According to r2SCAN, a (010) slab of Li$_{7}$Ag$_{32}$AuF$_{40}$ (space group P2, no. 3) (remark: may be polar) has a surface energy of 0.34 J/m². At the r2SCAN level, the (111) surface of Ti16Ru15Cu (space group Fm-3m) shows a surface energy of 2.87 J/m². At the r2SCAN+rVV10 level, a (0001) slab of UN (space group R$\bar{3}$m, no. 166) shows a surface energy of 2.52 J/m². At the r2SCAN+rVV10 level, a (100) slab of Zn$_{3}$SnPN$_{5}$ (space group P2$_{1}$, no. 4) shows a surface energy of 1.84 J/m². At the r2SCAN level, a (102) slab of Nb$_{7}$C$_{6}$ (space group C2/m, no. 12) shows a surface energy of 1.88 J/m². According to PBEsol, a (210) slab of ordered inverse spinel Mg$_{2}$TiO$_{4}$ has a surface energy of 1.38 J/m². At the r2SCAN level, a (211) slab of Ag$_{3}$SnGe$_{4}$P$_{6}$ (space group I$\bar{4}$2m, no. 121) (remark: may be polar) shows a surface energy of 0.82 J/m². At the r2SCAN+rVV10 level, a (010) slab of Sc$_{3}$TaN$_{4}$ (space group Cmmm, no. 65) shows a surface energy of 1.81 J/m². According to r2SCAN+rVV10, the (21-30) surface of KXe34Cl (space group P-6m2) has a surface energy of 0.08 J/m². At the r2SCAN level, the (110) surface of Ca2V3O8 (space group C2/m) shows a surface energy of 0.72 J/m². According to r2SCAN+rVV10, a (010) slab of ZnInSnN$_{3}$ (space group Cc, no. 9) has a surface energy of 1.65 J/m². At the r2SCAN level, a (131) slab of Ag$_{12}$Ge$_{6}$OS$_{12}$ (space group P1, no. 1) (remark: may be polar) shows a surface energy of 0.43 J/m². At the r2SCAN level, a (100) slab of AgPd$_{7}$O$_{12}$ (space group P2/m, no. 10) shows a surface energy of 1.25 J/m². According to r2SCAN, the (010) surface of CuAlSi2N4 (space group Pc) has a surface energy of 2.14 J/m². At the r2SCAN level, a (20$\bar{1}$) slab of Sm$_{2}$O$_{2}$(CO$_{3}$) (space group C2/c, no. 15) (remark: may be polar) shows a surface energy of 1.13 J/m². At the r2SCAN+rVV10 level, a (101) slab of MgAl$_{2}$Te$_{4}$ (space group I$\bar{4}$, no. 82) (remark: may be polar) shows a surface energy of 0.52 J/m². At the r2SCAN level, a (001) slab of La$_{2}$SiO$_{3}$S$_{2}$ (space group I4/m, no. 87) shows a surface energy of 0.82 J/m². According to r2SCAN, a (012) slab of orthorhombic LaGaO$_{3}$ has a surface energy of 1.30 J/m². At the r2SCAN level, the (041) surface of CaReB4 (space group Pbam) shows a surface energy of 2.17 J/m². At the r2SCAN level, a (221) slab of Ti$_{2}$TcFe (space group P4/mmm, no. 123) shows a surface energy of 2.66 J/m². According to r2SCAN, the (106) surface of Zr19C16As4 (space group C2/m) has a surface energy of 1.85 J/m². At the r2SCAN+rVV10 level, a (011) slab of Ra(NO$_{3}$)$_{2}$ (space group P$\bar{1}$, no. 2) shows a surface energy of 0.16 J/m². At the PBEsol level, the (10-10) surface of Li24NiZn7P4 (space group P3m1) (no spin) shows a surface energy of 0.81 J/m². According to r2SCAN, a (100) slab of AuSc$_{31}$Se$_{32}$S$_{16}$ (space group C2/m, no. 12) has a surface energy of 1.18 J/m².